Calculated properties

PtSi(011) surface reaction cyclo[C(CH)CCHCHCH]* → cyclo[C(CH)CCCHCH]* + H* (silicon termination, unit cell with b < a < c) by rev-vdW-DF2 (remark: this method missed its lab check) => transition-state energy relative to the adsorbed reactant 2.08 eV
conversion of adsorbed Mo(NH3)Cl4 to adsorbed Mo(HCl)(NH2)Cl3 on Mo/N-terminated β-Mo2N(001) by r2SCAN+rVV10//rev-vdW-DF2 (remark: the same calculation in rev-vdW-DF2 missed its lab check; may include the slab's own magnetism) => transition-state energy relative to the adsorbed reactant 1.49 eV
the reaction Al(CH3)* → Al* + CH3* on Al-terminated RuAl(100) by r2SCAN+rVV10//rev-vdW-DF2 (remark: the same calculation in rev-vdW-DF2 missed its lab check) => transition-state energy relative to the adsorbed reactant 0.40 eV
C2H2* dissociation to 2 CH* on Rh(111) pre-covered with 4.0 I atoms/nm², A = 1.01 nm² by r2SCAN+rVV10//rev-vdW-DF2 (remark: the same calculation in rev-vdW-DF2 missed its lab check on clean surfaces' barriers; only an estimate, as no saddle converged; the slab's lower magnetic state isn't used) => transition-state energy relative to the adsorbed reactant 0.45 eV, E_a of the reverse step, with the products adsorbed apart as the reference 1.03 eV
decomposition of SiClOH* to OH* + SiCl* on the Si-terminated (10-11) facet of hexagonal-phase MoSi2 by RPBE//rev-vdW-DF2 => transition-state energy relative to the adsorbed reactant 0.17 eV
ligand-dissociation step Mo(cyclo[CCHCHCHCHCH])(CO)3* ⟶ Mo(CO)3* + cyclo[CCHCHCHCHCH]* at the Mo(110) surface by r2SCAN+rVV10//rev-vdW-DF2 (remark: the same calculation in rev-vdW-DF2 missed its lab check) => transition-state energy relative to the adsorbed reactant 0.47 eV
CH3C(O)CHC(CH2)O* → CH3CCHC(CH2)O* + O* on the Al-terminated θ-CuAl2(001) surface by RPBE//rev-vdW-DF2 => transition-state energy relative to the adsorbed reactant 0.22 eV
bond scission in HCN* yielding CH* + N* on Si-terminated TiSi(210) (axes chosen so that b < c < a) by r2SCAN+rVV10//rev-vdW-DF2 (remark: the same calculation in rev-vdW-DF2 missed its lab check) => transition-state energy relative to the adsorbed reactant 0.95 eV, transition-state energy relative to the gas-phase reactant -0.97 eV
*SiHCH2CHCH2 → *SiCH2CHCH2 + *H on NiSi2(111) (Si-terminated) by RPBE//rev-vdW-DF2 => transition-state energy relative to the adsorbed reactant 0.75 eV
C–N cleavage step CN(ad) → C(ad) + N(ad) on Ru(0001) initially covered with 5.9 × 10¹⁴ N atoms per cm², A = 1.02 nm² by rev-vdW-DF2 (remark: this method missed its lab check on clean surfaces' barriers) => transition-state energy relative to the adsorbed reactant 2.28 eV, E_a of the reverse step, with the products adsorbed apart as the reference 1.77 eV, ΔΔE_TS (covered − clean, each vs. gas phase) 1.57 eV
*SiHCl2 → *SiCl2 + *H on TaSi2(10-12) (Si-terminated) by RPBE//rev-vdW-DF2 => transition-state energy relative to the adsorbed reactant 0.22 eV
splitting of Si(CH3)(OH)* into co-products SiCH3* and OH* on the (110) face of tungsten by rev-vdW-DF2 (remark: this method missed its lab check) => transition-state energy relative to the adsorbed reactant 0.17 eV
the reaction CH2OH* → CHOH* + H* on Si-terminated C54-TiSi2(111) by r2SCAN+rVV10//rev-vdW-DF2 (remark: the same calculation in rev-vdW-DF2 missed its lab check) => transition-state energy relative to the adsorbed reactant 0.93 eV
formation of TaCl4* and an adsorbed nitrogen atom from TaNCl4* on nitrogen-terminated ε-TaN(10-11) by r2SCAN+rVV10//rev-vdW-DF2 (remark: the same calculation in rev-vdW-DF2 missed its lab check; the barrier may be far too high, as the path may not begin at the reactant's lowest pose; only an estimate, as no saddle converged) => transition-state energy relative to the adsorbed reactant 0.57 eV
the reaction Ir(C2H4)(CO)3* → Ir(CO)3* + C2H4* on Al/Ir-terminated IrAl(110) by RPBE//rev-vdW-DF2 (remark: the barrier may be too low, as DFT didn't follow the whole path; the barrier may be far too high, as the path may not begin at the reactant's lowest pose) => transition-state energy relative to the adsorbed reactant 0.57 eV
the reaction Co(tmeda)Cl2* → Co(CH3N(CH2)CH2CH2N(CH3)CH3)Cl2* + H* on Al/Co-terminated CoAl(110), tmeda: tetramethylethylenediamine by optB88-vdW//rev-vdW-DF2 (remark: the same calculation in rev-vdW-DF2 missed its lab check) => transition-state energy relative to the adsorbed reactant 0.75 eV, transition-state energy relative to the gas-phase reactant -1.29 eV
surface reaction TiH(NH2)Cl_ads → TiHCl_ads + NH2_ads at the N/Ti-terminated (100) surface of TiN by rev-vdW-DF2 (remark: this method missed its lab check) => transition-state energy relative to the adsorbed reactant 1.57 eV
reaction chain-C6* → CCCCC* + C* on Si-terminated MnP-type RhSi(011) (axes b < a < c), chain-C6: a chain of bare carbon atoms by optB88-vdW//rev-vdW-DF2 (remark: the same calculation in rev-vdW-DF2 missed its lab check) => transition-state energy relative to the adsorbed reactant 2.11 eV
*MoO2I2 → *MoOI2 + *O on Mo5Si3(110) (Si-terminated) by r2SCAN+rVV10//rev-vdW-DF2 (remark: the same calculation in rev-vdW-DF2 missed its lab check; it probably has a faster way to split) => transition-state energy relative to the adsorbed reactant 0.28 eV, transition-state energy relative to the gas-phase reactant -3.46 eV
the reaction Ti(N(CH3)2)2* → Ti(N(CH3)2)* + N(CH3)2* on Al-terminated γ-TiAl(110) by RPBE//rev-vdW-DF2 (remark: may include the slab's own magnetism) => transition-state energy relative to the adsorbed reactant 1.18 eV
elementary step CHOH* → HCO* + H* at the Ni/Si-terminated (111) surface of NiSi by rev-vdW-DF2 (remark: this method missed its lab check) => transition-state energy relative to the adsorbed reactant 0.45 eV
reaction Al(CH3)(Cp)* → Al(CH3)* + (Cp)* on Al/Ni-terminated NiAl(110) by optB88-vdW//rev-vdW-DF2 (remark: the same calculation in rev-vdW-DF2 missed its lab check; the saddle is mainly another motion than the bond's breaking) => transition-state energy relative to the adsorbed reactant 0.30 eV
elementary step CH3CHNCH3* → CH3CNCH3* + H* at the Al/Sc-terminated (111) surface of Al3Sc by RPBE//rev-vdW-DF2 => transition-state energy relative to the adsorbed reactant 0.53 eV, transition-state energy relative to the gas-phase reactant -0.09 eV
Cl ligand detachment on Al-terminated Al3Ti(110) (Al(N(CH3)2)Cl → Al(N(CH3)2) + Cl, all species adsorbed) by rev-vdW-DF2 (remark: this method missed its lab check; the top lies below the separated reactants or products) => transition-state energy relative to the adsorbed reactant 0.84 eV